First-principles data

Task: estimate the DFT-PBEsol result for Ba₃ZrHf₂O₉ in #123 (+1% (001) biaxial strain).
Answer: strain energy Es 3.085 meV per atom and mean in-plane stress (negative in compression) 3.650 GPa

Q: What does DFT-PBEsol give for Zr2CN in R-3m (-2.25% uniaxial strain along [11-20], other dimensions held)?
A: The ⟨dNN⟩ is 2.281 Å, the minimum first-shell coordination distance d_min of Zr is 2.279 Å and the longest Zr–neighbour distance in the first coordination sphere is 2.317 Å.